1. Mg2KRbP2 in No. 99: DFT (r2SCAN) lattice parameter along the a axis 4.465 Å, unit-cell parameter c 7.790 Å, ρ 2.514 g/cm^3, average nearest-neighbor distance ⟨d_NN⟩ 2.903 Å
2. ZnPdPtSc in No. 119: DFT (r2SCAN) lattice parameter along the a axis 4.125 Å, unit-cell parameter c 7.344 Å, ρ 10.95 g/cm^3, average nearest-neighbor distance ⟨d_NN⟩ 2.761 Å